crystal & space group & theory & result \\
\hline
Ba4Lu4HfO12 & P-3 & HSE06 & calculated minimum vertical gap between the valence and conduction bands 5.45 eV \\
Ca4Tm9H4O8F15 & P21/m & r²SCAN & compression modulus 115 GPa \\